Calculated properties

Formula; Space group; Method; Formation energy [eV/atom]
Mo(N₃)₂; P-3m1; PBEsol; 0.5